Within r²SCAN+rVV10, the reaction Mo(CO)6 → Mo(CO)5* + CO on methylated amorphous SiO2 with 2.8 Si-CH3/nm² and 1.4 OH/nm² (model of SiOCH) (1.45 nm² cell) (remark: one patch of a glass that a learned potential made; the slab may have a lower form) is found to have a qB(reacting O, TS) from Bader charge analysis of -1.68 e, a qB(reacting Mo, TS) from Bader charge analysis of 1.43 e and a qB(reacting C, TS) from Bader charge analysis of 1.18 e.